At the DFT (PBEsol) level, PtZrSi$_2$ (space group Pmn2$_1$) shows an average volume per atom of 15.5 Å3/atom.
According to DFT (r2SCAN), Al$_\text{Ni}$ in NiBaS$_2$ (space group P4/nmm) (25% Al substitution) (remark: doubtful) has a total spin moment per cell of 3.961 μB and a maximum local spin moment of 1.118 μB.
At the r2SCAN+D3(BJ)-ATM level, V$_\text{Sc}^{×}$ (site 1 of 2) in Sc$_3$GaO$_6$ (space group R-3) (40-site supercell) shows a theoretical largest gap near E$_F$ of 4.400 eV and a theoretical energy gap between occupied and unoccupied states of 0.000 eV.
According to PET-OMat-S (machine-learned potential), the NiCo$_3$Pd$_2$O$_6$ (100) surface (space group C2/m) (14.2 Å slab) has a surface energy σ of 0.90 J m⁻².